Calculated properties

| Compound | Space group | System | Theory | Remark | Result |
|---|---|---|---|---|---|
| LaHTe2 | P21/m | - | PBEsol+D3(BJ) | doubtful: it includes the strain energy of another functional's geometry | heat of formation -0.8 eV atom⁻¹ |
| Mg2Cu3P | R-3m | on the lattice of Mg2Cu3As | r2SCAN | without LO-TO splitting | maximum zone-center phonon frequency (no LO-TO splitting) 274 cm^-1 |
| Sn2Ge3S2Te3 | Cm | -1% uniaxial strain along [100] | r2SCAN | without LO-TO splitting | maximum zone-center phonon frequency (no LO-TO splitting) 252 cm^-1 |
| B₂Al₄Sb₅As | No. 156 | - | PET-OMAD-S (machine-learned potential) | - | compression modulus 63 GPa |